First-principles data

According to DFT (r2SCAN), polar o-HfO$_2$ with 3.12% of the cations replaced by Ca and 1.56% of the O sites left vacant as compensation ((111) film, -2% biaxial strain, Hf$_{31}$CaO$_{63}$ SQS cell, homogeneous polarization switching with polar and spacer layers interchanged) (remark: the same calculation in r2SCAN+rVV10 missed its lab check; real films switch at far lower fields) has an intrinsic coercive field from the maximum slope of the switching path, forward of 12.4 MV/cm and an intrinsic coercive field from the maximum slope of the switching path, backward of 8.6 MV/cm. According to DFT (r2SCAN), an In atom (bonded to 5 O at 2.11 to 2.37 Å) in amorphous phase of In-Ga-Zn-O with 2:1:1 cation stoichiometry (pristine structure from quench run 4) (remark: such values missed their lab check, which had only other elements; a learned potential made the glass) has a ¹¹⁵In NQCC (C_Q) of -210 MHz and a quadrupolar asymmetry of 0.51. At the HSE06+rVV10 on r2SCAN+rVV10 geometries level, single Ta atom on freestanding pristine monolayer GaS (remark: not checked against measurements; a trap on the path costs more to leave) shows a ΔE‡ for passage through the sheet, relative to the landing site of 0.13 eV. At the harmonic transition-state theory on optB88-vdW//rev-vdW-DF2 level, Al(CH$_3$)$_2$Cl(ads) → Al(CH$_3$)Cl(ads) + CH$_3$(ads) on mixed-terminated (Al/Rh) RhAl(110) (remark: the same calculation in rev-vdW-DF2 missed its lab check on barriers) shows a decadic logarithm of the forward rate coefficient in s⁻¹ at 200 °C of 12.7, a decadic logarithm of the forward rate coefficient in s⁻¹ at 300 °C of 12.7, a decadic logarithm of the forward rate coefficient in s⁻¹ at 400 °C of 12.7, a log10 of the site-normalized backward rate constant in s⁻¹ at unit coverages, 300 °C of 10.9 and a log10 of the reactive sticking coefficient at 300 °C of 0.0. According to r2SCAN on r2SCAN+rVV10 geometries, a self-standing CeO$_2$(110) film of 8 cationic layers derived from the bulk Fm-3m fluorite structure (adsorbate density 2 H$_2$O/42 Å² on each face) (remark: the same calculation in r2SCAN+rVV10 missed its lab check) has a surface energy (mean of both faces, relative to the crystal and free H2O at 0 K) of 0.4 J/m2 and an average adsorption energy E$_{ads}$ per H$_2$O molecule, referenced to the clean slab (negative if favourable) of -1.061 eV. At the hybrid DFT (HSE06) level, Ag$_\text{i}$ migration in cubic In$_2$O$_3$ (path: the lowest for long-range travel, charge +1) (remark: not checked against measurements) shows a lowest eigenvalue of the saddle-point elastic dipole tensor relative to the orientation-averaged ground state (positive for lattice expansion) of 0.1 eV, a middle principal value of the elastic dipole difference between the transition state and the orientational average of the ground state, positive for expansion of 6.0 eV and a largest eigenvalue of ΔP$_{ij}$ = P$_{ij}$(saddle) − ⟨P$_{ij}$(ground state)⟩ averaged over orientations (positive for lattice expansion) of 6.8 eV. According to PBE0-D3(BJ) on r2SCAN+rVV10 geometries, one Ar atom in glassy SiO$_2$ (most favorable site in one cell, center to nearest glass atom 3.12 Å before insertion, shortest contact after insertion 3.15 Å for Ar–O) (remark: not checked against measurements; a learned potential made the glass) has an E$_{sol}$ (vs. free gas, < 0 if bound) of -0.21 eV. According to r2SCAN+rVV10, 4H-type PrScO$_3$ (P31c symmetry, under stress-free conditions) (remark: not checked against measurements; the 4H hexagonal cell's phonons weren't tested) has a shortest cell length of 5.711 Å, a second-largest lattice parameter of 5.711 Å, a longest cell parameter of 9.933 Å, a V$_{cell}$/Z of 70.14 Å^3 and a largest atomic shift from an ideal position of 0.90 Å. According to LC-ωPBE-D3(BJ)/SMD//B3LYP-D4 with no outer waters, the aqueous equilibrium [Ga(CH3N5)(OH)(H2O)4]²⁺ + CH2N5⁻ ⇌ [Ga(CH3N5)2(OH)2(H2O)2]⁺ + H2O (ligand, in any protonation state: 5-aminotetrazolate) (remark: the same calculation in ωB97M-V/SMD missed its lab check; the method's mean absolute error on like measurements is 8.8 log units) has a base-10 logarithm of the binding constant K at 25 °C of 10.7. At the ωB97M-V//ωB97X-D3(BJ) level, bond scission in a free SbCl$_3$(OH$_2$) molecule to form SbCl$_3$ and H$_2$O (remark: not checked against measurements) shows a dissociation energy at 0 K of 0.31 eV. According to HSE06 ΔSCF on r2SCAN+rVV10 geometries, a surface O atom (bonded to 2 H and Hf; donating an H bond to O; 0.4 Å above the adsorbate-free surface's top heavy atom) beside intact adsorbed hexafluoroacetylacetone (enol) on hydroxylated monoclinic HfO2(-111), with 2.3 terminal OH and 2.3 bridging OH per nm² (coverage 0.76 per nm²) (remark: its lab check passed, but had no case like this; at best metastable, as a reacted form is lower; a bond of the surface opens) has an O 1s core-level binding energy (CLBE, from the surface's pre-adsorption vacuum level, aligned to one measured peak) of 538.57 eV and an O 1s CLS relative to the substrate component of 3.37 eV. According to r2SCAN+rVV10//rev-vdW-DF2, Sc(CH$_3$NCH$_2$) on Al/Sc-terminated Al$_3$Sc(111) (remark: the same calculation in rev-vdW-DF2 missed its lab check) has a reaction energy to form it from solid scandium and gaseous CH$_4$, NH$_3$ and H$_2$ of 1.24 eV. At the DD-PBE0 level, the O-site Cl dopant in amorphous InGaZnO (In/Ga/Zn = 1/1/2) (O site originally coordinated by Ga (1.90 Å), two Zn (2.08 and 2.25 Å) and In (2.09 Å)) (remark: a learned potential made the glass; not checked against measurements; one site in one model) shows a reaction energy E$_r$ for occupying the vacant O site from ½Cl$_2$ (charge state going from 0 to +1, electron chemical potential at the CBM, negative if downhill) of -1.05 eV and a reaction energy E$_r$ for occupying the vacant O site from ½Cl$_2$ (charge state going from +2 to +1, electron chemical potential at the CBM, negative if downhill) of -2.07 eV. At the DFT (LDA) level, ZrO$_2$:Y (18.8 cat%) in the monoclinic P21/c phase with compensating V_O on 4.69% of sites (cell and ions relaxed to zero stress, single Zr$_{26}$Y$_6$O$_{61}$ SQS cell) shows a pseudocubic short-axis length of 5.157 Å, a pseudocubic lattice parameter b$_{pc}$, with a$_{pc}$ ≤ b$_{pc}$ ≤ c$_{pc}$ of 5.186 Å and a largest pseudocubic lattice parameter of 5.283 Å. At the ωB97M-V//ωB97X-D3(BJ) level, the TiF(OH)$_2$⁻ + F dissociation channel of isolated TiF$_2$(OH)$_2$⁻ (remark: not checked against measurements) shows an energy of dissociation at 0 K of 6.24 eV. According to r2SCAN+rVV10, a C atom (in CH3Al; bonded to 3 H and Al) of reacted AlHMe2 (split into CH3Al (on Ir), H (on Ir) and CH3 (on Ir)) on bare Ir(111) (coverage 0.98 per nm²) (remark: other products may be lower) has a d(C–H) of 1.09 Å, a d(C–Al) of 1.94 Å and a height h above the top non-H atom of the adsorbate-free slab of 3.9 Å.